[transition-state theory on ωB97M-V//r2SCAN+rVV10] amorphous Si2N2O (1.7 NH2/nm², 3.4 OH/nm², 3.4 NH/nm²), reaction N-H* + SiHCl3 → N-SiHCl2* + HCl, 1.18 nm² cell, gas at 10 Pa (remark: r2SCAN+rVV10 missed its lab check on sticking probabilities; includes a surface proton's move; its edge-sharing tetrahedra may be unusually reactive; one patch of a glass that a learned potential made; the slab has a lower form; with estimated vibrations): log10 of the first-order rate constant for reaction of the adsorbed species, in s⁻¹, at 250 °C = 9.3
[HSE06 on r2SCAN geometries] a-InGaZnO4 (cooling rate 270 K/ps), In atom (neighbours O at 2.10, 2.12, 2.14 and 2.14 Å; nearest metal In at 3.13 Å; 2.18 Å from the defect) with the most spin in its sphere at an O vacancy (charge +1; the missing O was bonded to 2 In, 1 Ga and 1 Zn; nearest metals Ga at 1.9 Å, Zn at 2.0 Å, In at 2.2 Å, In at 2.3 Å and Ga at 3.7 Å) (remark: not checked against measurements; a learned potential made the glass; it may ionize in a larger cell; this method's Ga and In couplings were 30 to 70% too small in two measured radicals; the isotropic part lacks core polarization; this form is never the stable one in HSE06): A_iso(¹¹⁵In) = 1659 MHz, smallest-magnitude eigenvalue of the In-115 hyperfine matrix = 1631 MHz, A_mid(¹¹⁵In) (hyperfine principal value of intermediate magnitude) = 1634 MHz, A_max(¹¹⁵In) (hyperfine principal value of largest magnitude) = 1713 MHz
[ωB97M-V/SMD//B3LYP-D4] aqueous cleavage of the Y-O bond of Y(OH)2(H2O)-OSi(OH)3 (a cluster model of a silicate of Y) by water, 3 further explicit waters, in pure water, hydrolysis (remark: this method missed its lab check; the change with temperature is unreliable; the metal has fewer neighbors than in many solids, so may react far more easily than its film; the metal may hold too few waters; ωB97M-V's barriers on metals are below measured ones; forms with a further bridge, which can be much lower, were left out): Gibbs free energy barrier at 80 °C (largest rise from the reactants or any preceding minimum) = 50.3 kJ/mol, log₁₀(k_TST/s⁻¹) per bond (pure H₂O, 80 °C) = 5.4, Gibbs free energy barrier at 160 °C (largest rise from the reactants or any preceding minimum) = 53.1 kJ/mol, log₁₀(k_TST/s⁻¹) per bond (pure H₂O, 160 °C) = 6.6
[RPBE on rescaled rev-vdW-DF2 geometries] layer of atomic N on the Si-terminated C54-TiSi2(111) surface, axes a < b < c, 4.4 N atoms/nm² (remark: the same calculation in rev-vdW-DF2 missed its lab check on pure metals; the clean surface is partly reconstructed): mean adsorption energy per N atom (N taken from gaseous NH3 minus 3/2 H2, negative if exothermic) = -0.07 eV
[DFT (PBEsol)] Be-doped tetragonal (P42/nmc) Hf0.5Zr0.5O2 with Be on 3.12% of cation sites and compensating vacancies on 1.56% of O sites, clamped to the polar phase's (001) plane at -2% biaxial strain, in its own lowest orientation, one quasi-random Zr16Hf15BeO63 cell (remark: not checked against measurements): mean electronic dielectric constant = 5.30
[r2SCAN+rVV10] theta-Al2O3 (100) slab model (space group C2/m, 6 cation layers, no substrate), indexed on a 11.8 × 2.9 × 5.6 Å cell, 2×1 cell, with 3 H2O taken up on each face per 33 Å² cell (remark: not checked against measurements): average bond length d_avg of surface O coordinated to 3 metal atoms = 1.88 Å, mean QTAIM charge of surface O with 3 nearest-neighbour cations = -1.65 e, mean net charge (Bader) on surface H2O with no bonded cation neighbours = -0.03 e, average bond length d_avg between surface H2O and its 1 coordinating cation = 2.12 Å, mean QTAIM charge of surface H2O with 1 nearest-neighbour cation = -0.02 e
[PBEsol ΔSCF on r2SCAN+rVV10 geometries] OH-terminated α-quartz SiO2(0001) with 9.7 OH nm⁻² as geminal silanols, C atom (in C12H31N4W; bonded to 3 H and N; C-N 1.45 Å; one of 2 alike) of reacted W(NtBu)2(NMe2)2 (turned into C12H31N4W (with H from the slab, on O)), coverage 0.70 per nm² (remark: its lab check passed, but had no case like this; other products may be lower): C 1s binding energy (referenced to the vacuum level of the adsorbate-free surface, calibrated to one measured line) = 290.53 eV
[r2SCAN on HSE06 geometries] ZrHfO4 (space group Pc), germanium atom occupying a hafnium lattice site (Ge_Hf), polar orthorhombic phase, Hf and Zr in alternate (001) planes, charge -1, spin 1/2, about C1 symmetry, nucleus: O with 1 Ge at 1.93 Å, 1 Hf at 2.07 Å and 1 Zr at 2.19 Å, 1.93 Å from the atom with the most spin (remark: this charge is never the stable one): quadrupolar coupling constant χ of oxygen-17 = -3.70 MHz, N↑ − N↓ in the atom's Voronoi cell = 0.073 electrons
[harmonic transition-state theory on RPBE//rev-vdW-DF2] the reaction Al(C2H5)2(acac)* → Al(C2H5)(acac)* + C2H5* on Al-terminated RuAl(100), acac: acetylacetonate: lg(k_fwd/s⁻¹) at 200 °C = 5.4, lg(k_fwd/s⁻¹) at 300 °C = 6.6, lg(k_fwd/s⁻¹) at 400 °C = 7.4, log10 of the backward rate constant in site⁻¹ s⁻¹ at 300 °C and unit coverages = 3.9, log10 γ at 300 °C, γ = reaction probability per gas-surface collision = -7.8
[ωB97M-V//ωB97X-D3(BJ)] gas-phase negative ion formation via e⁻ + CH2FCH2 → CH2FCH + H⁻, parent molecule: 2-fluoroethyl radical (remark: not checked against measurements; a ground state's spin is unsure): thermochemical threshold E_th(0 K) = 3.88 eV
[r2SCAN on r2SCAN+rVV10 geometries] bare Ir(111), Cl atom (in Cl2In; bonded to In, and to Ir of the surface) of reacted InCl3 (split into Cl2In (on Ir) and Cl (on Ir)), coverage 0.98 per nm² (remark: other products may be lower): initial-state Bader charge of Cl (no core hole) = -0.49 e, atoms-in-molecules (AIM) charge on Cl with the core vacancy present and its charge counted = 0.01 e, core-hole-induced increase in the adsorbate's Bader electron count (overestimates CT) = 0.64
[DD-PBE0 on r2SCAN geometries] interstitial Sb atom in organosilicate glass (SiCOH) with CH3:Si = 1:1, charge 0, mean over cells (remark: not checked against measurements; the glass is a bond-switching model; an electronic state is unsure): barrier for 10 Å migration out of its deepest site = 2.11 eV
[r2SCAN molecular dynamics] rearranged amorphous Si3N4 with F and NH, one impact of a neutral 25 eV Ar atom, incident along the normal, aimed at a point 0.1 Å from the middle of the widest gap between the top atoms, on a line that passes 0.24 Å from H 1.7 Å below the top and 0.37 Å from N 2.5 Å below the top, slab at 0 K, depths below the host's highest atom, negative above it (remark: one trajectory, not a mean; a learned potential made the glass): projectile depth at 41.4 fs = 1.94 Å, projectile depth at 57.8 fs = 2.41 Å, projectile depth at 97.6 fs = 2.30 Å, projectile depth at 144.1 fs = 1.17 Å, projectile depth at 184.5 fs = -0.01 Å, projectile depth at 224 fs = -1.25 Å
[hybrid DFT (HSE06)] N dopant at the O site of amorphous Ga-Zn-O with cation ratio Ga:Zn = 1:5, at an O site originally bonded to Ga at 1.80 Å, Zn at 1.89 Å, Zn at 1.98 Å (remark: a learned potential made the glass; not checked against measurements, and a related check on crystals missed; one site in one model): ε(+/-) − E_v = 1.66 eV
[harmonic transition-state theory on rev-vdW-DF2] reaction Hacac* → acac* + H* on Al/Rh-terminated RhAl(110), Hacac: acetylacetone (enol), acac: acetylacetonate (remark: this method missed its lab check on barriers): lg(k_fwd/s⁻¹) at 200 °C = 10.9, lg(k_fwd/s⁻¹) at 300 °C = 11.4, lg(k_fwd/s⁻¹) at 400 °C = 11.7, log10 of the backward rate constant in site⁻¹ s⁻¹ at 300 °C and unit coverages = 4.3, log10 γ at 300 °C, γ = reaction probability per gas-surface collision = 0.0
[r2SCAN+rVV10 with PBEsol's Born charges and ε∞] anatase TiO2 with 1 O replaced by S in a supercell of 8 formula units, stress-free, space group P1, the ideal anatase cell's axes a ≤ b, single domain at 0 K and fixed strain (remark: this method missed its lab check; functionals give different space groups; the cell is polar, so this may be a frozen ferroelectric's response): orientationally averaged static dielectric constant = 52.9, static dielectric constant ε_0 in the a direction = 43.5, static dielectric tensor component ε_bb = 82.5, c-axis static κ = 32.7